Crystal  System  Theory  Remark  Result
glassy InGaZnO4  In atom (bonded to 5 O; to 6 O without the defect; 2.42 Å from the defect) at an O vacancy (charge +2; the missing O was bonded to 1 In, 1 Ga and 2 Zn; nearest metals Ga at 2.0 Å, Zn at 2.1 Å, Zn at 2.2 Å, In at 2.4 Å and Ga at 3.5 Å)  HSE06 on r2SCAN geometries  such values missed their lab check, which had only other elements; a learned potential made the glass  ¹¹⁵In C_Q 261 MHz
amorphous indium gallium zinc oxide with an atomic ratio of In:Ga:Zn = 3:1:2  In atom (bonded to 5 O; 3.38 Å from the defect) at an O vacancy (charge +2; the missing O was bonded to 3 In and 1 Zn; nearest metals In at 2.4 Å, In at 2.4 Å, In at 2.4 Å, Zn at 2.9 Å and In at 3.2 Å)  HSE06 on r2SCAN geometries  such values missed their lab check, which had only other elements; a learned potential made the glass  ¹¹⁵In C_Q 165 MHz
In-Ga-O in the amorphous phase (In:Ga at. ratio 2:1)  In atom (bonded to 6 O; 3.83 Å from the defect) at interstitial H (charge -1; as a hydroxyl; nearest metals Ga at 2.3 Å, In at 2.6 Å, Ga at 2.7 Å, In at 3.0 Å and Ga at 3.5 Å)  r2SCAN  such values missed their lab check, which had only other elements; a learned potential made the glass; it may ionize in a larger cell; metals trap two of the electrons, and in HSE06 such forms are almost never as stable as charge +1; includes a lasting rearrangement of the glass  ¹¹⁵In C_Q -156 MHz; EFG asymmetry parameter η 0.65
amorphous indium gallium zinc oxide with an atomic ratio of In:Ga:Zn = 2:1:1  In atom (bonded to 5 O at 2.02 to 2.22 Å), pristine structure from quench run 4  r2SCAN  such values missed their lab check, which had only other elements; a learned potential made the glass; the sign means little, as η is near 1  ¹¹⁵In C_Q 186 MHz; EFG asymmetry parameter η 0.94
glassy In2O3  In atom (bonded to 5 O; to 6 O without the defect; 3.88 Å from the defect) at an O vacancy (charge +2; the missing O was bonded to 4 In; nearest metals In at 2.1 Å, In at 2.2 Å, In at 2.3 Å, In at 2.7 Å and In at 3.5 Å)  LAK on r2SCAN geometries  such values missed their lab check, which had only other elements; a learned potential made the glass; the structure isn't a minimum in HSE06; includes a lasting rearrangement of the glass  ¹¹⁵In C_Q 239 MHz
amorphous indium gallium zinc oxide with an atomic ratio of In:Ga:Zn = 4:1:1  In atom (bonded to 6 O at 2.12 to 2.31 Å), pristine structure from quench run 2  LAK on r2SCAN geometries  such values missed their lab check, which had only other elements; a learned potential made the glass  ¹¹⁵In C_Q -185 MHz
In-Ga-O in the amorphous phase (In:Ga at. ratio 1:5)  In atom (bonded to 6 O; 3.26 Å from the defect) at interstitial H (charge +1; as a hydroxyl; nearest metals Ga at 2.3 Å, Ga at 2.4 Å, Ga at 2.5 Å, In at 3.1 Å and In at 3.2 Å)  HSE06 on r2SCAN geometries  such values missed their lab check, which had only other elements; a learned potential made the glass  ¹¹⁵In C_Q 80 MHz
amorphous indium gallium zinc oxide with an atomic ratio of In:Ga:Zn = 10:1:1  In atom (with a share of the trapped electrons; neighbours O at 2.16, 2.23, 2.33 and 2.64 Å; nearest metal In at 3.03 Å; 3.27 Å from the defect) at an O vacancy holding one H (charge -1; as H on metal; the missing O was bonded to 2 In and 1 Ga; nearest metals Ga at 2.0 Å, In at 2.7 Å, In at 3.0 Å, In at 3.1 Å and In at 3.4 Å)  LAK on r2SCAN geometries  such values missed their lab check, which had only other elements; a learned potential made the glass; it may ionize in a larger cell; metals trap two of the electrons, and in HSE06 such forms are almost never as stable as charge +1; includes a lasting rearrangement of the glass  ¹¹⁵In C_Q -192 MHz; EFG asymmetry parameter η 0.34
In-Ga-O in the amorphous phase (In:Ga at. ratio 3:1)  In atom (bonded to 5 O; 3.45 Å from the defect) (the lower in coupling of 2 such) at an O vacancy holding one H (charge -1; as H on metal; the missing O was bonded to 2 In and 1 Ga; nearest metals In at 2.0 Å, In at 2.0 Å, In at 3.4 Å, In at 3.4 Å and In at 3.5 Å)  r2SCAN  such values missed their lab check, which had only other elements; a learned potential made the glass; metals trap two of the electrons, and in HSE06 such forms are almost never as stable as charge +1; the sign means little, as η is near 1  ¹¹⁵In C_Q -190 MHz; EFG asymmetry parameter η 0.98
amorphous indium gallium zinc oxide with an atomic ratio of In:Ga:Zn = 1:1:2  In atom (bonded to 5 O and 1 H; to 6 O without the defect; 2.02 Å from the defect) at an O vacancy holding one H (charge -1; as H on metal; the missing O was bonded to 2 In and 2 Zn; nearest metals In at 1.7 Å, Zn at 1.9 Å, Zn at 2.0 Å, Zn at 2.6 Å and Zn at 3.3 Å)  r2SCAN  such values missed their lab check, which had only other elements; a learned potential made the glass; it may ionize in a larger cell; metals trap two of the electrons, and in HSE06 such forms are almost never as stable as charge +1; includes a lasting rearrangement of the glass  ¹¹⁵In C_Q 199 MHz; EFG asymmetry parameter η 0.79
In-Zn-O in the amorphous phase (In:Zn at. ratio 2:1)  In atom (with a share of the trapped electrons; neighbours O at 2.20, 2.21, 2.26 and 2.32 Å; nearest metal In at 3.08 Å; 5.86 Å from the defect) at interstitial H (charge -1; as a hydroxyl; nearest metals Zn at 2.6 Å, In at 2.7 Å, In at 2.8 Å, Zn at 2.9 Å and In at 3.1 Å)  HSE06 on r2SCAN geometries  such values missed their lab check, which had only other elements; a learned potential made the glass; it may ionize in a larger cell; metals trap two of the electrons, and in HSE06 such forms are almost never as stable as charge +1  ¹¹⁵In C_Q 329 MHz; EFG asymmetry parameter η 0.61
amorphous In-Zn oxide (In:Zn = 1:1)  In atom (bonded to 5 O; 2.60 Å from the defect) at an O vacancy holding two H (charge +2; as one H on metal and a hydroxyl; the missing O was bonded to 3 In and 1 Zn; nearest metals Zn at 1.9 Å, In at 2.2 Å, In at 2.2 Å, In at 2.7 Å and Zn at 3.3 Å)  r2SCAN  such values missed their lab check, which had only other elements; a learned potential made the glass; the structure isn't a minimum in HSE06  ¹¹⁵In C_Q -150 MHz; EFG asymmetry parameter η 0.31
amorphous In-Ga-Zn oxide (In:Ga:Zn = 3:1:1)  In atom (bonded to 5 O; 3.06 Å from the defect) at an O vacancy holding one H (charge +1; as H on metal; the missing O was bonded to 2 In and 1 Zn; nearest metals In at 1.8 Å, Zn at 1.9 Å, In at 2.1 Å, In at 3.3 Å and Zn at 3.4 Å)  HSE06 on r2SCAN geometries  such values missed their lab check, which had only other elements; a learned potential made the glass; includes a lasting rearrangement of the glass; the sign means little, as η is near 1  ¹¹⁵In C_Q -103 MHz